At the DFT (r2SCAN) level, rhombohedral Ba-Mg compound Ba4Mg3 (R-3m, #166) shows a nearest neighbours (Ba–Mg) of 3.68 Å.
According to DFT (r2SCAN), Ca3LaRh8 (R3m) has a nearest neighbours (Rh–Rh) of 2.66 Å, a nearest neighbours (Ca–Rh) of 3.07 Å and a nearest neighbours (La–Rh) of 3.13 Å.
At the DFT (r2SCAN) level, monoclinic Ag4SiSe4 (Cm, #8) shows a nearest neighbours (Si–Se) of 2.30 Å and a nearest neighbours (Ag–Se) of 2.70 Å.
At the DFT (r2SCAN) level, orthorhombic barium gallium germanide Ba4Ga3Ge (Pmm2, #25) shows a nearest neighbours (Ga–Ga) of 2.65 Å, a nearest neighbours (Ga–Ge) of 2.72 Å, a nearest neighbours (Ba–Ga) of 3.45 Å and a nearest neighbours (Ba–Ge) of 3.45 Å.